First-principles data

- SiH3* on Si-terminated PtSi(011) (b < a < c) at a preadsorbed F coverage of 10.1 nm⁻², 1.58 nm² of surface per periodic cell: rev-vdW-DF2 (remark: the surface itself rearranges; the layer rearranges into a lower form than its reference; an adsorbed state may be short-lived; may include a further rebuilding of the surface) minimum adsorbate–surface Si–Pt distance 2.42 Å, minimum adsorbate–surface H–Pt distance 1.80 Å, longest Si–H bond in the adsorbed species 1.65 Å